DFT-r2SCAN run on (013)-oriented orthorhombic MoMn2B4 surface (#71) finished: surface energy σ = 2.4 J/m^2
DFT-r2SCAN run on (10-1)-oriented monoclinic AgHg12Cd11O24 surface (#12) finished: surface energy σ = 0.7 J/m^2
DFT-r2SCAN run on (110)-oriented cubic Sc2PtSi surface (#225) finished: surface energy σ = 1.0 J/m^2
r²SCAN+rVV10 run on (001)-oriented CuAl2-type Zr2Ni surface, without spin polarization finished: surface energy σ = 2.2 J/m^2
DFT-r2SCAN run on HfCrSi (Pnma), (110) surface finished: surface energy σ = 2.3 J/m^2
DFT-r2SCAN run on Cu2CdGeTe4 (I-42m), (001) surface finished: surface energy σ = 0.3 J/m^2
DFT-r2SCAN run on (001)-oriented R-Nb2O5 surface (#12) finished: surface energy σ = 0.6 J/m^2
r²SCAN+rVV10 run on Pd3Se2 (R32), (10-11) surface finished: surface energy σ = 0.8 J/m^2
DFT-r2SCAN run on (110)-oriented tetragonal ordered Ge0.5Si0.5O2 surface (#82) (remark: may be polar) finished: surface energy σ = 1.7 J/m^2
r²SCAN+rVV10 run on (211)-oriented tetragonal La2Sc2O surface (#123) finished: surface energy σ = 1.0 J/m^2
DFT-r2SCAN run on HfZn2Al (P4/mmm), (001) surface finished: surface energy σ = 1.8 J/m^2
DFT-r2SCAN run on Ca2CdAs2 (Cm), (201) surface (remark: may be polar) finished: surface energy σ = 0.8 J/m^2